Calculated properties

At the DFT-r2SCAN level, MgHf₂O₅(100) surface (Cmcm) (terminated by MgHf₂O₅ over MgHf₂O₅, from the bulk band edges) shows an ionisation energy of 6.52 eV. At the DFT-HSE06 level, double perovskite Ca₂CrSbO₆(001) surface (terminated by 2 O over CrSb, from the bulk band edges) shows an ionisation energy of 6.44 eV. According to DFT-HSE06, BaP₄Te₂(001) surface (Pnma) (terminated by P over P and BaTe, from the bulk band edges) has an ionisation energy of 5.26 eV. At the DFT-r2SCAN level, monoclinic CuNb₂O₆(001) surface (P2₁/c) (terminated by O over 2 O, from the bulk band edges) shows an ionisation energy of 7.53 eV.